Calculated properties

crystal  symmetry  system  theory  remark  result
C₄H₆N₂Se₄  P1̄, No. 2  at 1 GPa  rVV10  doubtful  harmonic average of the effective mass of holes over crystal directions 1.416 m_0
ScBiS₃  R3c, No. 161  +2% biaxial strain in the (0001) plane  r2SCAN  doubtful: two programs disagree under PBEsol  harmonic average of the effective mass of holes over crystal directions 1.039 m_0
monoclinic AgCNS  -  +3% uniaxial strain along [100]  PBEsol  -  harmonic average of the effective mass of holes over crystal directions 1.099 m_0; strain energy E_s 0.045 meV per atom; uniaxial stress σ (positive in tension) 0.074 GPa
strontium indate (SrIn₂O₄)  Ama2, No. 40  +1.5% biaxial strain in the (001) plane, other dimensions held  PBEsol  -  harmonic average of the effective mass of holes over crystal directions 1.196 m_0; strain energy E_s 2.570 meV per atom; average in-plane stress (σ_xx + σ_yy)/2 (tensile > 0) 1.557 GPa